Simulation summary

Compound, System, Functional, Nearest-neighbor Ta-Al distance (shortest) [Å], Nearest-neighbor Ta-Sc distance (shortest) [Å], "Increase in normal expansion over the pure, solute-free grain boundary [Å]"
substitutional Ta on Al sites at the Σ5 (310)[001] STGB in L1₂ Al3Sc, GB solute coverage = 1.89 atoms nm⁻², DFT-r2SCAN, 2.64, 3.09, 0.06